First-principles data

Compound, Symmetry, System, Method, E_strained − E_unstrained [meV atom⁻¹], Uniaxial stress (tension positive) [GPa]
wurtzite CdSe, P63mc, +1% uniaxial strain along [1-100], bond-order (force field), 0.433, 0.529
Al2TeSe4, I4/m, "-3% uniaxial strain along [110], other dimensions held", DFT (PBEsol), 3.304, -1.507